First-principles data

r2SCAN+rVV10 predicts that the etch step (*O)SiF3 + HF(g) → *OH + SiF4(g) (HF breaking the last Si-O back bond; once the site has reacted with 1 HF) on α-quartz SiO₂(0001) slab terminated with 9.7 fluorine atoms per nm² (supercell cross-section 1.44 nm²) has a length of the new oxygen–hydrogen bond in the reaction product of 0.97 Å.